Simulation summary

HF-aided aqueous reaction of water with the SiO2 model cluster Si(OH)2F-OSiH3 that breaks the Si–O bond, microsolvated by 3 extra waters, 1 mol/L etchant, associative route
functional: ωB97M-V/C-PCM//B3LYP-D4
remark: this method missed its lab check; in ωB97M-V/SMD it lies below a neighboring minimum, so is no barrier from that side
relative Gibbs energy of TS2 (hydrogen transfer, 25 °C, separated reactants as zero): 62.5 kJ mol⁻¹

A-type La2O3, oxygen vacancy, O site with La coordination number 4 and average bond distance 2.39 Å, supercell moment 1 μB for charge -1, 2 μB for charge -2, metastable atomic arrangement for charge -1
functional: hybrid DFT (HSE06)
remark: one charge is never the lowest (negative U); the spin is unsure; the host also self-traps holes; such energies were too low in their lab check
vertical transition energy for radiative hole capture, initial charge state -2: 4.03 eV

an O vacancy with added S near the interface of amorphous SiO2 on amorphous InGaZnO4 (model 2), 2.3 Å into the amorphous InGaZnO4 from interface 1
functional: hybrid DFT (HSE06)
remark: one site in one model; includes a wider rearrangement of the stack; not checked against measurements
binding energy Eb referenced to an isolated S atom, positive for a bound state, with the defect charge unchanged at 0: 4.59 eV

InGaZnO4 quenched into the amorphous state at 3 K ps⁻¹, O atom (bonded to 2 In and 1 Ga at 1.85 to 2.19 Å), sample 1, generated by quenching, no defect introduced
functional: DFT (r2SCAN)
remark: such values missed their lab check; a learned potential made the glass
¹⁷O QCC (C_Q): 3.74 MHz
quadrupole asymmetry parameter η: 0.52